First-principles data

At the GGA-PBEsol level, the H interstitial solute at the 70° (10 -6 -4 1)/(8 -6 -2 -9) asymmetric GB in hcp-Ru (stability rank 102 (of 112 sites, from the most stable down) by ML interatomic potential, 0.99 solute atoms per nm² of area) (remark: not checked against measurements) shows a segregation energy relative to the most stable bulk Ru site (negative = bound) of 0.49 eV.